First-principles data

Formula	System	Method	Remark	Result
Sb-doped In2O3 (Ia-3, 4.8×10²⁰ cm⁻³, 1.56% of In sites substituted)	dopants: neutral and periodic, site neighbors: 6 O, lattice: undoped r2SCAN, SOC: off	r²SCAN	not checked against measurements	doping-induced valence band edge shift (aligned at the host cores) -0.017 eV; spectral weight PKm(k) of the valence band edge state 92 %; Sb character at the top of the valence band 0.0 %; doping-induced conduction band edge shift (aligned at the host cores) -0.116 eV; Bloch spectral weight of the CB edge 97 %; fraction of the conduction band edge state on antimony 2.4 %
cubic SrTiO3 (Pm-3m) doped with Nb on 3.7% of the Ti sites (6.2×10²⁰ cm⁻³)	neutral dopants in a periodic supercell, undoped r2SCAN lattice parameters, without SOC	TASK on r²SCAN geometries	not checked against measurements; forms that distort the whole host were lower	doping-induced valence band edge shift (aligned at the host cores) -0.047 eV; spectral weight PKm(k) of the valence band edge state 100 %; Nb character at the top of the valence band 0.0 %; doping-induced conduction band edge shift (aligned at the host cores) 0.013 eV; Bloch spectral weight of the CB edge 95 %; fraction of the conduction band edge state on niobium 5.0 %
F-doped In2O3 (Ia-3, 4.8×10²⁰ cm⁻³, 1.04% of O sites substituted)	neutral dopants in a periodic supercell, undoped r2SCAN lattice parameters, without SOC	TASK on r²SCAN geometries	not checked against measurements	doping-induced valence band edge shift (aligned at the host cores) -0.013 eV; spectral weight PKm(k) of the valence band edge state 98 %; F character at the top of the valence band 0.0 %; doping-induced conduction band edge shift (aligned at the host cores) -0.056 eV; Bloch spectral weight of the CB edge 100 %; fraction of the conduction band edge state on fluorine 0.2 %
In2O3 (Ia-3) with Sc on 1.56% of the In sites (4.8×10²⁰ cm⁻³)	periodic array of neutral dopants, site beside 6 O, at the undoped r2SCAN lattice, site symmetry 2, no spin-orbit coupling	TASK on r²SCAN geometries	not checked against measurements; another form is close in energy, and other methods may prefer it	doping-induced valence band edge shift (aligned at the host cores) -0.001 eV; spectral weight PKm(k) of the valence band edge state 98 %; Sc character at the top of the valence band 0.0 %; doping-induced conduction band edge shift (aligned at the host cores) 0.046 eV; Bloch spectral weight of the CB edge 99 %; fraction of the conduction band edge state on scandium 0.2 %
O-doped BP (F-43m, 6.25% of P sites substituted, 2.7×10²¹ cm⁻³)	periodic impurity array (q = 0), undoped r2SCAN latt. params., site sym. 3m, w/o SOC	LAK on r²SCAN geometries	not checked against measurements	doping-induced valence band edge shift (aligned at the host cores) -0.227 eV; spectral weight PKm(k) of the valence band edge state 75 %; O character at the top of the valence band 3.5 %; valence-band-edge spin splitting ΔEv (minority − majority) 0.087 eV; doping-induced conduction band edge shift (aligned at the host cores) 0.042 eV; Bloch spectral weight of the CB edge 60 %
GaP (F-43m) with Be on 1.56% of the Ga sites (3.9×10²⁰ cm⁻³)	periodic array of neutral dopants, at the undoped r2SCAN lattice, no spin-orbit coupling	LAK on r²SCAN geometries	not checked against measurements	doping-induced valence band edge shift (aligned at the host cores) 0.037 eV; spectral weight PKm(k) of the valence band edge state 99 %; Be character at the top of the valence band 0.4 %; doping-induced conduction band edge shift (aligned at the host cores) 0.030 eV; Bloch spectral weight of the CB edge 99 %; fraction of the conduction band edge state on beryllium 0.2 %
Na-doped ZnSe (F-43m, 6.25% of Zn sites substituted, 1.4×10²¹ cm⁻³)	neutral dopants in a periodic supercell, undoped r2SCAN lattice parameters, without SOC	LAK on r²SCAN geometries	not checked against measurements	doping-induced valence band edge shift (aligned at the host cores) 0.117 eV; spectral weight PKm(k) of the valence band edge state 93 %; Na character at the top of the valence band 0.2 %; doping-induced conduction band edge shift (aligned at the host cores) 0.211 eV; Bloch spectral weight of the CB edge 94 %; fraction of the conduction band edge state on sodium 0.4 %
ZnSe (F-43m) with Cl on 3.12% of the Se sites (6.9×10²⁰ cm⁻³)	periodic array of neutral dopants, at the undoped r2SCAN lattice, no spin-orbit coupling	LAK on r²SCAN geometries	not checked against measurements	doping-induced valence band edge shift (aligned at the host cores) -0.069 eV; spectral weight PKm(k) of the valence band edge state 97 %; Cl character at the top of the valence band 0.5 %; doping-induced conduction band edge shift (aligned at the host cores) -0.107 eV; Bloch spectral weight of the CB edge 98 %; fraction of the conduction band edge state on chlorine 1.6 %
Ge (Fd-3m) with Cd on 3.12% of the Ge sites (1.4×10²¹ cm⁻³)	periodic array of neutral dopants, at the undoped r2SCAN lattice, no spin-orbit coupling, conduction band edge taken at L	TASK on r²SCAN geometries	not checked against measurements	doping-induced valence band edge shift (aligned at the host cores) 0.469 eV; spectral weight PKm(k) of the valence band edge state 79 %; Cd character at the top of the valence band 7.9 %; doping-induced conduction band edge shift (aligned at the host cores) 0.157 eV; Bloch spectral weight of the CB edge 85 %; fraction of the conduction band edge state on cadmium 0.8 %
cubic SrTiO3 (Pm-3m) doped with Si on 3.7% of the Ti sites (6.2×10²⁰ cm⁻³)	neutral dopants in a periodic supercell, undoped r2SCAN lattice parameters, without SOC	r²SCAN	not checked against measurements	doping-induced valence band edge shift (aligned at the host cores) 0.040 eV; spectral weight PKm(k) of the valence band edge state 99 %; Si character at the top of the valence band 0.0 %; doping-induced conduction band edge shift (aligned at the host cores) 0.017 eV; Bloch spectral weight of the CB edge 93 %; fraction of the conduction band edge state on silicon 0.0 %
AlN (space group P63mc) doped with 1.3×10²¹ cm⁻³ O (2.78% of the N sublattice)	neutral dopants in a periodic supercell, undoped r2SCAN lattice parameters, without SOC	TASK on r²SCAN geometries	not checked against measurements	doping-induced valence band edge shift (aligned at the host cores) -0.062 eV; spectral weight PKm(k) of the valence band edge state 97 %; O character at the top of the valence band 0.4 %; doping-induced conduction band edge shift (aligned at the host cores) -0.324 eV; Bloch spectral weight of the CB edge 89 %; fraction of the conduction band edge state on oxygen 5.8 %
V-doped SiGe (F-43m, 6.25% of Si sites substituted, 1.5×10²¹ cm⁻³)	atomically ordered alloy, neutral dopants on a regular lattice, r2SCAN cell of the dopant-free crystal, SOC off	r²SCAN	not checked against measurements	doping-induced valence band edge shift (aligned at the host cores) -0.153 eV; spectral weight PKm(k) of the valence band edge state 77 %; V character at the top of the valence band 20 %; valence-band-edge spin splitting ΔEv (minority − majority) 0.268 eV; doping-induced conduction band edge shift (aligned at the host cores) 0.084 eV; Bloch spectral weight of the CB edge 62 %
InAs (F-43m) with Sb on 1.56% of the As sites (2.8×10²⁰ cm⁻³)	periodic array of neutral dopants, at the undoped r2SCAN+rVV10 lattice, no spin-orbit coupling	r²SCAN	not checked against measurements	doping-induced valence band edge shift (aligned at the host cores) 0.018 eV; spectral weight PKm(k) of the valence band edge state 99 %; Sb character at the top of the valence band 3.3 %; doping-induced conduction band edge shift (aligned at the host cores) 0.022 eV; Bloch spectral weight of the CB edge 99 %; fraction of the conduction band edge state on antimony 0.6 %
2H-MoTe2 (P63/mmc) containing 1.6×10²¹ cm⁻³ substitutional F_Te defects (6.25% of Te sites)	no SOC, bulk layered, periodic neutral dopants at the undoped r2SCAN+rVV10 lattice constants, 3m site	r²SCAN on r²SCAN+rVV10 geometries	not checked against measurements; another form is close in energy, and other methods may prefer it	doping-induced valence band edge shift (aligned at the host cores) -0.100 eV; spectral weight PKm(k) of the valence band edge state 83 %; F character at the top of the valence band 0.4 %; valence-band-edge spin splitting ΔEv (minority − majority) 0.044 eV; doping-induced conduction band edge shift (aligned at the host cores) 0.199 eV; Bloch spectral weight of the CB edge 51 %
carbon-doped BAs (F-43m) with a dopant concentration of 5.7×10²⁰ atoms/cm³ (1.56% of the arsenic replaced)	neutral dopants in a periodic supercell, undoped r2SCAN lattice parameters, without SOC	LAK on r²SCAN geometries	not checked against measurements	doping-induced valence band edge shift (aligned at the host cores) 0.049 eV; spectral weight PKm(k) of the valence band edge state 98 %; C character at the top of the valence band 1.1 %; doping-induced conduction band edge shift (aligned at the host cores) 0.038 eV; Bloch spectral weight of the CB edge 99 %; fraction of the conduction band edge state on carbon 0.1 %
InAlP2 (P-4m2) doped with zinc to 3.4×10²⁰ cm⁻³ (3.12% of the indium sites)	atomically ordered alloy, neutral dopants on a regular lattice, r2SCAN cell of the dopant-free crystal, SOC off	r²SCAN	not checked against measurements	doping-induced valence band edge shift (aligned at the host cores) 0.046 eV; spectral weight PKm(k) of the valence band edge state 96 %; Zn character at the top of the valence band 1.8 %; doping-induced conduction band edge shift (aligned at the host cores) 0.033 eV; Bloch spectral weight of the CB edge 100 %; fraction of the conduction band edge state on zinc 0.5 %
Pmc21 MgZnO2 doped with 2.6×10^21 cm^-3 Nb on Zn sites (12.5% substitution)	chemically ordered alloy, supercell of neutral dopants, lattice constants from undoped r2SCAN, m dopant site, SOC not included	LAK on r²SCAN geometries	not checked against measurements; the host is distorted throughout the cell; another form is close in energy, and other methods may prefer it	doping-induced valence band edge shift (aligned at the host cores) -0.203 eV; spectral weight PKm(k) of the valence band edge state 64 %; Nb character at the top of the valence band 0.3 %; valence-band-edge spin splitting ΔEv (minority − majority) 0.005 eV
α-Ga2O3 (R-3c) with 1.56 % of the Ga atoms substituted by Si, i.e. 6.5×10²⁰ Si per cm³	neutral dopants in a periodic supercell, undoped r2SCAN lattice parameters, without SOC	TASK on r²SCAN geometries	not checked against measurements	doping-induced valence band edge shift (aligned at the host cores) -0.008 eV; spectral weight PKm(k) of the valence band edge state 97 %; Si character at the top of the valence band 0.0 %; doping-induced conduction band edge shift (aligned at the host cores) -0.046 eV; Bloch spectral weight of the CB edge 100 %; fraction of the conduction band edge state on silicon 0.5 %
2H-MoTe2 (P63/mmc) with S on 1% of the Te sites (2.6×10²⁰ cm⁻³)	bulk layered crystal, periodic array of neutral dopants, at the undoped r2SCAN+rVV10 lattice, no spin-orbit coupling	LAK on r²SCAN+rVV10 geometries	not checked against measurements	doping-induced valence band edge shift (aligned at the host cores) 0.010 eV; spectral weight PKm(k) of the valence band edge state 99 %; S character at the top of the valence band 0.5 %; doping-induced conduction band edge shift (aligned at the host cores) 0.006 eV; Bloch spectral weight of the CB edge 99 %; fraction of the conduction band edge state on sulfur 0.2 %
2H-MoS2 (P63/mmc) substitutionally doped with selenium to 3.7×10²⁰ cm⁻³ (1% of the sulfur sites)	bulk layered compound, periodic impurities in the neutral charge state, lattice vectors from r2SCAN+rVV10 before doping, SOC off	TASK on r²SCAN+rVV10 geometries	not checked against measurements	doping-induced valence band edge shift (aligned at the host cores) 0.000 eV; spectral weight PKm(k) of the valence band edge state 100 %; Se character at the top of the valence band 0.3 %; doping-induced conduction band edge shift (aligned at the host cores) -0.005 eV; Bloch spectral weight of the CB edge 100 %; fraction of the conduction band edge state on selenium 0.4 %
1.4×10²¹ cm⁻³ Si-doped GaAlAs2 (P-4m2 host, Ga-site dopant fraction 12.5%)	atomically ordered alloy, neutral dopants on a regular lattice, r2SCAN cell of the dopant-free crystal, SOC off	TASK on r²SCAN geometries	not checked against measurements	doping-induced valence band edge shift (aligned at the host cores) -0.096 eV; spectral weight PKm(k) of the valence band edge state 97 %; Si character at the top of the valence band 0.6 %; doping-induced conduction band edge shift (aligned at the host cores) -0.212 eV; Bloch spectral weight of the CB edge 96 %; fraction of the conduction band edge state on silicon 7.6 %
selenium-doped GaP (F-43m) with a dopant concentration of 3.9×10²⁰ atoms/cm³ (1.56% of the phosphorus replaced)	neutral dopants in a periodic supercell, undoped r2SCAN lattice parameters, without SOC	LAK on r²SCAN geometries	not checked against measurements	doping-induced valence band edge shift (aligned at the host cores) -0.027 eV; spectral weight PKm(k) of the valence band edge state 99 %; Se character at the top of the valence band 0.7 %; doping-induced conduction band edge shift (aligned at the host cores) -0.037 eV; Bloch spectral weight of the CB edge 94 %; fraction of the conduction band edge state on selenium 2.1 %
In2O3 (Ia-3) doped on In sites at an atomic ratio Pb/(Pb + In) = 6.25% (1.9×10²¹ cm⁻³)	neutral dopants periodically arranged on sites of symmetry 2 with 6-fold oxygen coordination, undoped lattice constants from r2SCAN, SOC omitted	HSE06 on r²SCAN geometries	not checked against measurements; another form is close in energy, and other methods may prefer it; its carriers are neither clearly free nor bound	doping-induced valence band edge shift (aligned at the host cores) -0.030 eV; spectral weight PKm(k) of the valence band edge state 99 %; Pb character at the top of the valence band 0.5 %
sulfur-doped InSb (F-43m) with a dopant concentration of 2.3×10²⁰ atoms/cm³ (1.56% of the antimony replaced)	ordered neutral dopants, r2SCAN+rVV10 lattice parameters of the pristine host, spin-orbit coupling neglected	r²SCAN	not checked against measurements	doping-induced valence band edge shift (aligned at the host cores) -0.032 eV; spectral weight PKm(k) of the valence band edge state 97 %; S character at the top of the valence band 0.4 %; doping-induced conduction band edge shift (aligned at the host cores) -0.133 eV; Bloch spectral weight of the CB edge 88 %; fraction of the conduction band edge state on sulfur 1.4 %
bismuth-doped diamond (Fd-3m, 1.56% of C sites substituted, 2.8×10²¹ cm⁻³)	neutral dopants in a periodic supercell, undoped r2SCAN lattice parameters, without SOC	TASK on r²SCAN geometries	not checked against measurements; its carriers are neither clearly free nor bound	doping-induced valence band edge shift (aligned at the host cores) 0.298 eV; spectral weight PKm(k) of the valence band edge state 78 %; Bi character at the top of the valence band 8.8 %; doping-induced conduction band edge shift (aligned at the host cores) -0.211 eV; Bloch spectral weight of the CB edge 85 %; fraction of the conduction band edge state on bismuth 11 %
MgZnO2 (Pmc21) with W on 3.12% of the Mg sites (6.6×10²⁰ cm⁻³)	ordered alloy, periodic array of neutral dopants, at the undoped r2SCAN lattice, site symmetry m, no spin-orbit coupling	r²SCAN	not checked against measurements; another form is close in energy, and other methods may prefer it	doping-induced valence band edge shift (aligned at the host cores) -0.017 eV; spectral weight PKm(k) of the valence band edge state 93 %; W character at the top of the valence band 0.1 %; valence-band-edge spin splitting ΔEv (minority − majority) 0.005 eV; doping-induced conduction band edge shift (aligned at the host cores) 0.113 eV; Bloch spectral weight of the CB edge 53 %
3C-SiC (F-43m) with Pb on 1.56% of the Si sites (7.6×10²⁰ cm⁻³)	periodic array of neutral dopants, at the undoped r2SCAN lattice, no spin-orbit coupling	r²SCAN	not checked against measurements	doping-induced valence band edge shift (aligned at the host cores) 0.042 eV; spectral weight PKm(k) of the valence band edge state 86 %; Pb character at the top of the valence band 3.6 %; doping-induced conduction band edge shift (aligned at the host cores) 0.032 eV; Bloch spectral weight of the CB edge 98 %; fraction of the conduction band edge state on lead 1.5 %
N-doped InAs (F-43m, 6.25% of As sites substituted, 1.1×10²¹ cm⁻³)	ordered neutral dopants, r2SCAN+rVV10 lattice parameters of the pristine host, spin-orbit coupling neglected	r²SCAN	not checked against measurements; the doped cell's gap is inverted; the doped cell is a semimetal	doping-induced valence band edge shift (aligned at the host cores) -0.061 eV; spectral weight PKm(k) of the valence band edge state 91 %; N character at the top of the valence band 2.8 %; doping-induced conduction band edge shift (aligned at the host cores) -0.504 eV; Bloch spectral weight of the CB edge 84 %; fraction of the conduction band edge state on nitrogen 4.0 %
2H-WSe2 (P63/mmc) with Br on 6.25% of the Se sites (2.0×10²¹ cm⁻³)	bulk layered crystal, periodic array of neutral dopants, at the undoped r2SCAN+rVV10 lattice, no spin-orbit coupling	r²SCAN on r²SCAN+rVV10 geometries	not checked against measurements	doping-induced valence band edge shift (aligned at the host cores) -0.069 eV; spectral weight PKm(k) of the valence band edge state 97 %; Br character at the top of the valence band 0.4 %; doping-induced conduction band edge shift (aligned at the host cores) -0.208 eV; Bloch spectral weight of the CB edge 85 %; fraction of the conduction band edge state on bromine 3.8 %
AlN (P63mc) with C on 2.78% of the Al sites (1.3×10²¹ cm⁻³)	periodic array of neutral dopants, at the undoped r2SCAN lattice, site symmetry m, no spin-orbit coupling	HSE06 on r²SCAN geometries	not checked against measurements	doping-induced valence band edge shift (aligned at the host cores) 0.026 eV; spectral weight PKm(k) of the valence band edge state 84 %; C character at the top of the valence band 0.1 %; valence-band-edge spin splitting ΔEv (minority − majority) 0.004 eV
rutile-phase GeO2 (space group P42/mnm) with 6.25% of the Ge atoms replaced by Zr (2.2×10²¹ cm⁻³)	neutral dopants in a periodic supercell, undoped r2SCAN lattice parameters, without SOC	TASK on r²SCAN geometries	not checked against measurements	doping-induced valence band edge shift (aligned at the host cores) -0.026 eV; spectral weight PKm(k) of the valence band edge state 98 %; Zr character at the top of the valence band 0.1 %; doping-induced conduction band edge shift (aligned at the host cores) 0.314 eV; Bloch spectral weight of the CB edge 88 %; fraction of the conduction band edge state on zirconium 0.6 %
magnesium-doped AlP (F-43m) with a dopant concentration of 7.6×10²⁰ atoms/cm³ (3.12% of the aluminum replaced)	neutral dopants in a periodic supercell, undoped r2SCAN lattice parameters, without SOC	LAK on r²SCAN geometries	not checked against measurements	doping-induced valence band edge shift (aligned at the host cores) 0.092 eV; spectral weight PKm(k) of the valence band edge state 89 %; Mg character at the top of the valence band 1.0 %; doping-induced conduction band edge shift (aligned at the host cores) 0.050 eV; Bloch spectral weight of the CB edge 99 %; fraction of the conduction band edge state on magnesium 0.4 %